Simulation summary

Calculations on near-interface W_Ga plus H in an a-SiO2/a-InGaZnO4 stack (2.7 Å into the a-InGaZnO4 from interface 1) with r²SCAN (remark: one site in one model; one charge is only metastable; the glass itself may hold the carrier; the passivant doesn't stay bonded at the defect; includes a wider rearrangement of the stack; an unsure charge correction; its depth differs with its charge; not checked against measurements) yield a thermodynamic charge-state transition energy (+4/+1) measured from the valence band top of amorphous InGaZnO4 of 2.18 eV.
Calculations on N on O's site near the interface of amorphous Al2O3 on amorphous InGaZnO4 (2.7 Å into the amorphous Al2O3 from interface 1) with HISS (remark: one site in one model; a metastable level in HSE06; includes a wider rearrangement of the stack; an unsure charge correction; its depth differs with its charge; the same calculation in HSE06 missed its lab check) yield a thermodynamic charge-state transition energy (+4/+3) measured from the valence band top of amorphous InGaZnO4 of 3.22 eV.